Relaxed structures from a DFT study of a proton bound to O at the head-to-tail 90° domain wall on (101) in tetragonal PbTiO3

They can include metastable forms and reference structures, such as a clean host or a free molecule. Learned potentials proposed many of the starting structures, and made any amorphous part.

The defect with the wall at one place (HO156Pb52Ti52, charge +1), relaxed in r2SCAN+rVV10:
261
Lattice="5.7218 7.7498 0 -5.7218 7.7498 0 2.3966 -0.0001 37.0891" pbc="T T T"
O 1.105 1.936 0.406
O 1.105 5.811 0.405
O 1.104 9.686 0.405
O 1.104 13.561 0.406
O -1.746 5.811 0.463
O 3.976 5.811 0.463
O -1.746 9.686 0.463
O 3.976 9.686 0.463
O -0.294 3.873 1.829
O -0.294 7.748 1.829
O 5.428 7.748 1.829
O -0.294 11.623 1.829
Ti -0.481 1.936 2.085
Ti -0.482 5.811 2.085
Ti -0.482 9.686 2.085
Ti -0.481 13.561 2.085
Pb 2.282 3.873 2.21
Pb -3.44 7.748 2.211
Pb 2.282 7.748 2.21
Pb 2.282 11.623 2.211
O 1.059 1.936 3.264
O -1.802 5.811 3.28
O 1.059 5.811 3.264
O 3.919 5.811 3.279
O -1.803 9.685 3.279
O 1.059 9.686 3.263
O 3.919 9.686 3.279
O 1.058 13.561 3.264
O 2.382 3.873 4.68
O -3.341 7.748 4.68
O 2.382 7.748 4.679
O 2.381 11.623 4.68
Ti -3.591 5.811 4.941
Ti 2.132 5.811 4.939
Ti -3.591 9.686 4.94
Ti 2.131 9.685 4.94
Pb -0.847 3.874 5.048
Pb -0.847 7.747 5.048
Pb 4.876 7.749 5.047
Pb -0.846 11.622 5.047
O 0.825 1.936 6.125
O -2.03 5.811 6.121
O 0.827 5.811 6.126
O 3.694 5.811 6.118
O -2.029 9.685 6.119
O 0.825 9.685 6.125
O 3.693 9.686 6.119
O 0.824 13.56 6.125
O -0.716 3.874 7.543
O -0.715 7.747 7.543
O 5.008 7.749 7.541
O -0.714 11.622 7.541
Ti -0.978 5.81 7.795
Ti 4.748 5.81 7.789
Ti -0.977 9.685 7.791
Ti 4.745 9.686 7.791
Pb 1.766 3.877 7.9
Pb -3.955 7.748 7.903
Pb 1.766 7.744 7.9
Pb 1.767 11.622 7.903
O 0.599 1.936 8.967
O -2.275 5.81 8.99
O 0.597 5.81 8.972
O 3.449 5.81 8.981
O -2.277 9.685 8.984
O 0.598 9.685 8.968
O 3.445 9.685 8.984
O 0.6 13.56 8.968
O 1.907 3.875 10.394
O -3.815 7.749 10.398
O 1.907 7.746 10.394
O 1.907 11.622 10.398
Ti 1.647 1.941 10.634
Ti 1.64 5.81 10.648
Ti 1.646 9.68 10.634
Ti 1.645 13.56 10.64
Pb 4.384 7.745 10.746
Pb -1.338 11.626 10.747
Pb -1.336 3.875 10.758
Pb -1.336 7.746 10.758
O 0.346 1.94 11.83
O -2.507 5.81 11.84
O 0.337 5.81 11.839
O 3.217 5.811 11.824
O -2.506 9.683 11.825
O 0.346 9.681 11.83
O 3.216 9.688 11.825
O 0.341 13.56 11.826
O 4.539 7.751 13.239
O -1.183 11.621 13.24
O -1.207 3.883 13.258
O -1.207 7.739 13.257
Ti -1.461 5.811 13.507
Ti 4.278 5.811 13.491
Pb -4.443 7.805 13.543
Ti -1.457 9.686 13.494
Ti 4.265 9.686 13.494
Pb 1.278 11.566 13.542
Pb 1.29 3.888 13.612
Pb 1.29 7.734 13.612
O 0.126 1.942 14.663
O -2.788 5.811 14.72
O 0.109 5.811 14.675
O 2.979 5.811 14.685
O -2.751 9.704 14.69
O 0.126 9.68 14.663
O 2.97 9.667 14.69
O 0.135 13.561 14.663
O -4.253 7.755 16.049
O 1.469 11.617 16.049
O 1.428 3.874 16.099
O 1.428 7.748 16.099
Ti 1.401 13.56 16.142
Ti 1.197 1.93 16.334
Ti 1.197 9.692 16.334
Ti 1.182 5.811 16.363
Pb -1.741 3.816 16.492
Pb 3.924 3.88 16.476
Pb 3.924 7.743 16.476
Pb -1.741 7.807 16.492
O -0.108 13.561 17.418
O -0.123 1.924 17.521
O -2.995 5.811 17.516
O -0.137 5.811 17.538
O 2.738 5.811 17.545
O -2.971 9.678 17.529
O -0.122 9.698 17.521
O 2.751 9.694 17.529
H 0.286 13.557 18.302
O -1.684 7.753 18.946
O 4.038 11.619 18.946
O 4.017 3.876 18.953
O 4.017 7.747 18.953
Ti -1.912 5.811 19.223
Ti -1.904 9.713 19.226
Ti 3.818 9.659 19.226
Pb 0.815 3.901 19.328
Ti 3.774 5.811 19.267
Pb 0.815 7.721 19.328
Pb 6.636 7.913 19.383
Pb 0.916 11.457 19.385
O 5.39 5.811 20.275
O 2.474 1.926 20.41
O -0.364 5.811 20.368
O -0.354 9.684 20.367
O 2.474 9.696 20.41
O 5.368 9.688 20.367
O 2.489 13.561 20.414
O 2.468 5.811 20.463
O 0.983 3.875 21.794
O 0.983 7.748 21.795
O 6.707 7.758 21.771
O 0.985 11.614 21.772
Ti 0.995 13.561 22.021
Ti 0.997 1.961 22.09
Ti 1 5.811 22.08
Ti 0.998 9.661 22.09
Pb 3.874 3.869 22.203
Pb -1.878 7.733 22.195
Pb 3.875 7.753 22.203
Pb 3.844 11.64 22.196
O 2.417 1.938 23.226
O -0.47 5.811 23.236
O 2.403 5.811 23.24
O 5.249 5.811 23.192
O -0.457 9.687 23.244
O 2.417 9.684 23.227
O 5.265 9.685 23.244
O 2.397 13.561 23.194
O 3.897 3.873 24.625
O -1.833 7.746 24.629
O 3.897 7.749 24.625
O 3.889 11.626 24.629
Ti -1.608 5.811 24.921
Ti 4.104 5.811 24.907
Ti -1.617 9.682 24.921
Ti 4.105 9.691 24.921
Pb 1.355 3.876 25.049
Pb 1.355 7.747 25.05
Pb 7.07 7.742 25.041
Pb 1.348 11.63 25.041
O 2.566 1.938 26.082
O -0.288 5.811 26.088
O 2.575 5.811 26.085
O 5.436 5.811 26.066
O -0.294 9.683 26.09
O 2.566 9.685 26.082
O 5.428 9.689 26.089
O 2.565 13.561 26.076
O 1.26 3.875 27.504
O 1.26 7.748 27.504
O 6.979 7.748 27.497
O 1.257 11.624 27.497
Ti 1.503 1.935 27.783
Ti 1.505 5.811 27.787
Ti 1.503 9.687 27.782
Ti 1.504 13.561 27.781
Pb 4.478 3.873 27.907
Pb -1.243 7.75 27.911
Pb 4.478 7.749 27.907
Pb 4.479 11.622 27.911
O -0.052 5.811 28.947
O 5.667 5.811 28.94
O -0.054 9.687 28.945
O 5.668 9.685 28.945
O 2.817 1.934 28.952
O 2.819 5.811 28.956
O 2.817 9.688 28.951
O 2.817 13.561 28.95
O 4.368 3.874 30.369
O -1.353 7.749 30.371
O 4.367 7.749 30.369
O 4.368 11.624 30.371
Ti -1.104 5.811 30.647
Ti 4.615 5.811 30.644
Ti -1.105 9.687 30.646
Ti 4.616 9.686 30.646
Pb 1.873 3.873 30.768
Pb 1.873 7.749 30.767
Pb 7.594 7.748 30.768
Pb 1.872 11.624 30.767
O 3.055 1.936 31.81
O 0.21 5.811 31.818
O 3.056 5.811 31.81
O 5.931 5.811 31.813
O 0.209 9.687 31.817
O 3.055 9.686 31.81
O 5.931 9.686 31.817
O 3.055 13.561 31.809
O 1.753 3.874 33.235
O 1.753 7.749 33.235
O 7.475 7.748 33.234
O 1.752 11.624 33.234
Ti 1.991 1.936 33.506
Ti 1.991 5.811 33.506
Ti 1.991 9.686 33.506
Ti 1.992 13.561 33.506
Pb 4.976 3.874 33.618
Pb -0.746 7.748 33.619
Pb 4.976 7.748 33.618
Pb 4.976 11.623 33.618
O 3.31 1.936 34.684
O 0.433 5.811 34.668
O 3.31 5.811 34.684
O 6.155 5.811 34.667
O 0.433 9.686 34.668
O 3.31 9.686 34.684
O 6.155 9.686 34.668
O 3.31 13.561 34.684
O 4.834 3.874 36.078
O -0.887 7.748 36.079
O 4.834 7.748 36.078
O 4.835 11.623 36.079
Pb 2.265 3.874 36.444
Ti -0.711 5.811 36.36
Ti 5.01 5.811 36.36
Pb 2.265 7.748 36.444
Pb 7.987 7.748 36.444
Ti -0.711 9.686 36.36
Ti 5.011 9.686 36.36
Pb 2.265 11.623 36.444

The defect with the wall at one place (HO156Pb52Ti52, charge +1), relaxed in r2SCAN+rVV10:
261
Lattice="5.7218 7.7498 0 -5.7218 7.7498 0 2.1353 -0.0001 37.0891" pbc="T T T"
O 1.099 1.937 0.406
O 1.099 5.812 0.406
O 1.099 9.686 0.406
O 1.099 13.561 0.406
O -1.752 5.812 0.464
O 3.97 5.812 0.463
O -1.752 9.687 0.464
O 3.97 9.686 0.464
O -0.298 3.874 1.83
O -0.299 7.749 1.83
O 5.423 7.749 1.83
O -0.299 11.624 1.83
Ti -0.487 1.937 2.083
Ti -0.488 5.811 2.083
Ti -0.488 9.686 2.083
Ti -0.487 13.561 2.083
Pb 2.276 3.874 2.207
Pb -3.446 7.749 2.207
Pb 2.276 7.749 2.207
Pb 2.275 11.624 2.208
O 1.054 1.936 3.262
O -1.807 5.811 3.279
O 1.053 5.811 3.262
O 3.914 5.811 3.278
O -1.808 9.686 3.279
O 1.053 9.687 3.262
O 3.914 9.687 3.279
O 1.053 13.561 3.263
O 2.376 3.874 4.679
O -3.346 7.749 4.679
O 2.376 7.749 4.678
O 2.376 11.624 4.679
Ti -3.598 5.811 4.938
Ti 2.125 5.811 4.936
Ti -3.598 9.686 4.937
Ti 2.124 9.686 4.937
Pb -0.854 3.874 5.043
Pb -0.854 7.748 5.043
Pb 4.869 7.749 5.041
Pb -0.853 11.623 5.041
O 0.819 1.937 6.123
O -2.035 5.811 6.118
O 0.821 5.811 6.124
O 3.688 5.811 6.115
O -2.034 9.686 6.116
O 0.819 9.685 6.123
O 3.688 9.687 6.116
O 0.818 13.561 6.124
O -0.722 3.874 7.54
O -0.721 7.748 7.54
O 5.002 7.749 7.539
O -0.72 11.622 7.539
Ti -0.985 5.811 7.79
Ti -0.985 9.685 7.786
Ti 4.737 9.686 7.786
Ti -0.981 13.561 7.784
Pb 1.758 3.878 7.893
Pb -3.963 7.748 7.897
Pb 1.758 7.744 7.893
Pb 1.759 11.623 7.897
O 0.592 1.937 8.964
O -2.282 5.811 8.986
O 0.59 5.811 8.968
O 3.442 5.811 8.977
O -2.284 9.686 8.981
O 0.592 9.685 8.964
O 3.438 9.685 8.98
O 0.593 13.561 8.965
O 1.901 3.876 10.39
O -3.821 7.749 10.395
O 1.901 7.746 10.39
O 1.901 11.622 10.394
Ti 1.64 1.942 10.627
Ti 1.633 5.811 10.64
Ti 1.64 9.679 10.627
Ti 1.638 13.56 10.634
Pb 4.377 7.746 10.737
Pb -1.345 11.625 10.738
Pb -1.344 3.876 10.751
Pb -1.343 7.746 10.751
O 0.341 1.939 11.826
O -2.512 5.81 11.833
O 0.33 5.811 11.834
O 3.211 5.811 11.817
O -2.512 9.683 11.819
O 0.34 9.682 11.826
O 3.21 9.688 11.819
O 0.336 13.56 11.823
O 4.535 7.75 13.233
O -1.187 11.621 13.234
O -1.213 3.882 13.252
O -1.212 7.738 13.251
Ti -1.468 5.811 13.499
Ti 4.27 5.811 13.479
Pb -4.448 7.812 13.53
Ti -1.463 9.685 13.486
Ti 4.258 9.686 13.486
Pb 1.273 11.561 13.531
Pb 1.284 3.889 13.606
Pb 1.284 7.732 13.606
O 0.119 1.941 14.658
O -2.795 5.811 14.712
O 0.102 5.811 14.67
O 2.972 5.811 14.675
O -2.758 9.704 14.68
O 0.119 9.68 14.658
O 2.964 9.666 14.68
O 0.127 13.56 14.66
O -4.257 7.755 16.043
O 1.466 11.616 16.042
O 1.424 3.874 16.091
O 1.424 7.747 16.091
Ti 1.387 13.561 16.122
Ti 1.188 1.931 16.327
Ti 1.189 9.692 16.327
Ti 1.175 5.811 16.356
Pb -1.75 3.822 16.485
Pb 3.918 7.745 16.468
Pb -1.749 7.801 16.485
Pb -1.803 11.627 16.468
O -0.108 13.56 17.417
O -0.124 1.924 17.518
O -3 5.81 17.508
O -0.138 5.811 17.535
O 2.736 5.811 17.534
O -2.974 9.68 17.517
O -0.124 9.698 17.518
O 2.748 9.691 17.517
H 0.326 13.556 18.28
O -1.694 3.869 18.942
O -1.694 7.753 18.942
O 4.014 7.745 18.951
O -1.708 11.625 18.951
Ti -1.952 5.811 19.209
Ti -1.937 9.708 19.214
Ti 3.786 9.663 19.213
Pb 0.782 3.902 19.338
Ti 3.749 5.81 19.254
Pb 0.782 7.719 19.338
Pb 6.588 7.914 19.394
Pb 0.867 11.455 19.396
O 5.365 5.81 20.307
O 2.452 1.927 20.384
O -0.386 5.811 20.382
O 2.446 5.811 20.436
O -0.379 9.68 20.381
O 2.452 9.694 20.384
O 5.343 9.69 20.381
O 2.464 13.56 20.392
O 0.919 3.874 21.806
O 0.92 7.747 21.807
O 6.644 7.759 21.785
O 0.922 11.611 21.785
Ti 0.751 13.56 22.042
Ti 0.759 1.957 22.115
Ti 0.759 5.81 22.096
Ti 0.758 9.663 22.116
Pb 3.523 3.872 22.198
Pb -2.212 7.731 22.189
Pb 3.523 7.749 22.198
Pb 3.51 11.641 22.19
O 2.261 1.936 23.225
O 2.258 5.81 23.228
O 5.098 5.811 23.225
O 2.261 9.685 23.225
O 2.247 13.561 23.193
O -0.62 5.81 23.271
O -0.615 9.682 23.282
O 5.107 9.689 23.281
O 3.671 3.873 24.637
O -2.059 7.745 24.642
O 3.671 7.749 24.637
O 3.662 11.626 24.641
Ti -1.87 5.811 24.922
Ti 3.843 5.811 24.91
Ti -1.877 9.681 24.924
Ti 3.845 9.69 24.923
Pb 1.082 3.875 25.062
Pb 1.082 7.747 25.063
Pb 6.799 7.739 25.051
Pb 1.077 11.633 25.051
O 2.315 1.938 26.088
O -0.541 5.811 26.097
O 2.325 5.811 26.09
O 5.186 5.811 26.074
O -0.547 9.682 26.1
O 2.315 9.684 26.088
O 5.175 9.69 26.1
O 2.315 13.561 26.082
O 1.002 3.874 27.506
O 1.002 7.748 27.506
O 6.721 7.748 27.5
O 0.999 11.624 27.499
Ti 1.241 1.935 27.785
Ti 1.243 5.811 27.79
Ti 1.241 9.688 27.785
Ti 1.242 13.561 27.784
Pb 4.217 3.873 27.903
Pb -1.505 7.75 27.907
Pb 4.217 7.75 27.903
Pb 4.217 11.622 27.907
O 5.408 5.811 28.944
O -0.313 9.687 28.95
O 5.409 9.685 28.95
O 2.557 1.934 28.954
O -0.31 5.811 28.952
O 2.558 5.811 28.959
O 2.557 9.689 28.954
O 2.556 13.561 28.954
O 4.105 3.874 30.372
O -1.616 7.749 30.374
O 4.105 7.749 30.372
O 4.106 11.624 30.374
Ti -1.366 5.811 30.648
Ti 4.353 5.811 30.645
Ti -1.367 9.687 30.647
Ti 4.355 9.686 30.647
Pb 1.612 3.873 30.768
Pb 1.612 7.75 30.768
Pb 7.334 7.748 30.768
Pb 1.611 11.624 30.768
O 2.792 1.937 31.812
O -0.053 5.811 31.822
O 2.792 5.811 31.813
O 5.668 5.812 31.817
O -0.054 9.687 31.82
O 2.792 9.686 31.812
O 5.668 9.686 31.82
O 2.792 13.561 31.812
O 1.488 3.874 33.238
O 1.488 7.749 33.237
O 7.21 7.749 33.237
O 1.488 11.624 33.237
Ti 1.727 1.936 33.506
Ti 1.727 5.811 33.506
Ti 1.727 9.687 33.506
Ti 1.728 13.561 33.506
Pb 4.712 3.874 33.617
Pb -1.009 7.749 33.617
Pb 4.712 7.749 33.617
Pb 4.713 11.624 33.617
O 3.045 1.936 34.686
O 0.168 5.812 34.67
O 3.045 5.812 34.686
O 5.89 5.811 34.669
O 0.168 9.687 34.67
O 3.045 9.687 34.686
O 5.89 9.686 34.67
O 3.045 13.561 34.686
O 4.567 3.874 36.08
O -1.154 7.749 36.08
O 4.567 7.749 36.08
O 4.568 11.624 36.08
Pb 2.001 3.874 36.441
Ti -0.977 5.811 36.359
Ti 4.745 5.811 36.359
Pb 2.001 7.749 36.441
Pb 7.723 7.749 36.442
Ti -0.977 9.686 36.359
Ti 4.745 9.686 36.359
Pb 2.001 11.624 36.442

The defect with the wall at one place (HO156Pb52Ti52, charge +1), relaxed in r2SCAN+rVV10:
261
Lattice="5.7218 7.7498 0 -5.7218 7.7498 0 3.1135 -0.0001 37.0891" pbc="T T T"
O 1.305 1.933 0.412
O 1.305 5.808 0.412
O 1.305 9.682 0.412
O 1.305 13.557 0.412
O -1.547 5.808 0.471
O 4.175 5.808 0.47
O -1.547 9.683 0.47
O 4.175 9.683 0.47
O -0.094 3.87 1.837
O -0.094 7.745 1.837
O 5.628 7.745 1.837
O -0.094 11.62 1.837
Ti -0.284 1.933 2.088
Ti -0.284 5.808 2.088
Ti -0.284 9.683 2.088
Ti -0.284 13.558 2.088
Pb 2.479 3.87 2.212
Pb -3.243 7.745 2.212
Pb 2.479 7.745 2.212
Pb 2.479 11.621 2.213
O 1.257 1.933 3.269
O -1.603 5.808 3.286
O 1.256 5.808 3.27
O 4.118 5.808 3.285
O -1.603 9.683 3.285
O 1.257 9.683 3.269
O 4.118 9.683 3.285
O 1.257 13.558 3.269
O 2.578 3.871 4.686
O -3.144 7.746 4.687
O 2.578 7.745 4.687
O 2.578 11.621 4.687
Ti -3.397 5.808 4.945
Ti 2.325 5.808 4.944
Ti -3.398 9.683 4.944
Ti 2.324 9.683 4.944
Pb -0.655 3.871 5.048
Pb -0.655 7.745 5.047
Pb 5.068 7.747 5.046
Pb -0.654 11.62 5.045
O 1.02 1.934 6.132
O -1.835 5.808 6.126
O 1.022 5.808 6.133
O 3.889 5.808 6.122
O -1.834 9.682 6.124
O 1.02 9.683 6.131
O 3.888 9.684 6.124
O 1.019 13.558 6.131
O -0.521 7.745 7.55
O 5.2 7.746 7.548
O -0.52 11.62 7.548
O -0.523 3.871 7.551
Ti -0.786 5.809 7.798
Ti 4.938 5.808 7.791
Ti -0.787 9.683 7.794
Ti 4.934 9.683 7.795
Pb 1.953 3.873 7.904
Pb -3.768 7.748 7.902
Pb 1.954 7.739 7.902
Pb 1.954 11.62 7.9
O 0.788 1.933 8.976
O -2.083 5.81 8.995
O 0.789 5.808 8.979
O 3.639 5.807 8.985
O -2.085 9.683 8.989
O 0.79 9.683 8.973
O 3.635 9.683 8.989
O 0.792 13.559 8.971
O 2.092 3.871 10.404
O -3.627 7.746 10.404
O 2.096 7.744 10.403
O 2.098 11.621 10.403
Ti 1.83 1.935 10.645
Ti 1.836 9.679 10.636
Ti 1.836 13.558 10.641
Pb -1.151 3.872 10.745
Ti 1.831 5.807 10.657
Pb 4.566 7.737 10.745
Pb -1.16 11.623 10.742
Pb -1.157 7.744 10.75
O 0.528 1.936 11.84
O -2.314 5.808 11.84
O 0.524 5.812 11.848
O 3.41 5.807 11.822
O -2.318 9.678 11.832
O 0.537 9.683 11.838
O 3.408 9.691 11.826
O 0.527 13.554 11.826
O 4.717 7.753 13.248
O -1.001 11.611 13.244
O -1.005 3.88 13.252
O -1.012 7.736 13.26
Ti -1.244 5.801 13.501
Ti 4.495 5.805 13.5
Ti -1.262 9.676 13.499
Ti 4.471 9.691 13.487
Pb 1.453 11.578 13.529
Pb 1.49 3.865 13.607
Pb 1.469 7.731 13.585
Pb -4.264 7.767 13.568
O 0.337 13.559 14.633
O 0.318 1.938 14.675
O -2.591 5.795 14.714
O 0.305 5.809 14.675
O 3.171 5.811 14.69
O -2.562 9.692 14.7
O 0.318 9.679 14.674
O 3.162 9.684 14.691
O 1.648 3.87 16.08
O -4.059 7.737 16.093
O 1.655 7.746 16.074
O 1.61 11.63 16.102
Ti 1.729 13.508 16.177
Pb 4.083 7.773 16.332
Ti 1.466 9.694 16.342
Ti 1.496 1.889 16.35
Pb 4.19 3.879 16.424
Ti 1.482 5.784 16.361
Pb -1.368 3.779 16.479
Pb -1.421 7.794 16.474
O 0.131 1.936 17.547
O -2.676 5.792 17.464
O 2.992 5.805 17.489
O -2.713 9.699 17.491
O 0.122 9.661 17.548
O 2.992 9.686 17.474
O 0.13 5.805 17.559
O 0.201 13.649 17.55
H 6.02 6.859 17.653
O 4.446 3.888 18.892
O 4.418 7.728 18.904
O -1.32 7.751 18.925
O 4.414 11.609 18.914
Ti -1.141 5.79 19.183
Ti 4.519 5.794 19.248
Ti 4.575 9.637 19.19
Ti -1.134 9.709 19.186
Pb 1.747 3.843 19.332
Pb 1.774 7.755 19.326
Pb 1.813 11.634 19.317
Pb -3.821 7.787 19.398
O 3.056 1.95 20.365
O 0.186 5.796 20.368
O 3.028 5.799 20.375
O 5.878 5.801 20.399
O 0.198 9.689 20.363
O 3.045 9.672 20.351
O 5.913 9.679 20.367
O 3.044 13.554 20.353
O 1.716 3.868 21.781
O 1.715 7.741 21.77
O 7.467 7.75 21.782
O 1.73 11.618 21.771
Ti 1.955 1.946 22.085
Ti 1.94 5.807 22.078
Ti 1.956 9.679 22.055
Ti 1.954 13.548 22.065
Pb -0.811 3.863 22.188
Pb -0.797 7.746 22.192
Pb 4.932 7.738 22.188
Pb -0.79 11.622 22.192
O 3.278 1.942 23.243
O 0.398 5.808 23.229
O 3.269 5.809 23.232
O 6.134 5.809 23.233
O 0.407 9.681 23.224
O 3.275 9.679 23.222
O 6.132 9.678 23.233
O 3.275 13.548 23.227
O -0.904 7.743 24.647
O 4.82 11.616 24.648
O 4.825 3.872 24.653
O 4.821 7.744 24.652
Ti -0.661 5.804 24.932
Ti 5.067 5.808 24.935
Ti -0.657 9.682 24.927
Ti 5.065 9.68 24.933
Pb 2.318 3.872 25.065
Pb -3.405 7.744 25.061
Pb 2.317 7.745 25.058
Pb 2.314 11.616 25.058
O 3.507 1.932 26.095
O 0.654 5.806 26.1
O 3.506 5.807 26.095
O 6.379 5.808 26.105
O 0.657 9.68 26.098
O 3.505 9.681 26.092
O 6.378 9.681 26.103
O 3.503 13.555 26.092
O 2.202 3.87 27.519
O 2.201 7.744 27.517
O 7.925 7.744 27.518
O 2.201 11.618 27.517
Ti 2.449 1.932 27.793
Ti 2.449 5.808 27.794
Ti 2.447 9.681 27.793
Ti 2.447 13.556 27.793
Pb -0.299 3.869 27.919
Pb -0.299 7.744 27.917
Pb 5.423 7.745 27.919
Pb -0.3 11.618 27.918
O 3.761 1.932 28.967
O 0.886 5.807 28.958
O 3.761 5.808 28.967
O 6.609 5.807 28.959
O 0.886 9.681 28.957
O 3.76 9.682 28.965
O 6.609 9.681 28.959
O 3.76 13.556 28.965
O 5.302 3.869 30.382
O -0.42 7.744 30.381
O 5.302 7.745 30.383
O 5.302 11.619 30.382
Ti -0.172 5.807 30.653
Ti 5.549 5.807 30.654
Ti -0.173 9.682 30.653
Ti 5.55 9.682 30.653
Pb 2.806 3.869 30.774
Pb -2.916 7.744 30.773
Pb 2.806 7.745 30.774
Pb 2.805 11.619 30.773
O 3.985 1.932 31.82
O 1.14 5.807 31.828
O 3.985 5.807 31.821
O 6.862 5.807 31.828
O 1.14 9.682 31.827
O 3.985 9.682 31.82
O 6.862 9.682 31.828
O 3.985 13.557 31.82
O 2.676 3.87 33.244
O 2.676 7.745 33.244
O 8.398 7.744 33.243
O 2.676 11.62 33.243
Ti 2.915 1.932 33.511
Ti 2.915 5.807 33.511
Ti 2.915 9.682 33.511
Ti 2.915 13.557 33.511
Pb 0.179 3.87 33.622
Pb 0.179 7.745 33.622
Pb 5.901 7.745 33.622
Pb 0.179 11.619 33.622
O 4.23 1.932 34.693
O 1.354 5.807 34.676
O 4.23 5.807 34.694
O 7.076 5.807 34.676
O 1.354 9.682 34.676
O 4.23 9.682 34.693
O 7.076 9.682 34.676
O 4.23 13.557 34.693
O 5.751 3.87 36.086
O 0.029 7.745 36.086
O 5.751 7.745 36.086
O 5.751 11.62 36.086
Pb 3.188 3.87 36.445
Ti 0.208 5.808 36.364
Ti 5.93 5.808 36.364
Pb -2.534 7.745 36.445
Pb 3.188 7.745 36.445
Ti 0.208 9.682 36.364
Ti 5.93 9.683 36.364
Pb 3.188 11.62 36.445
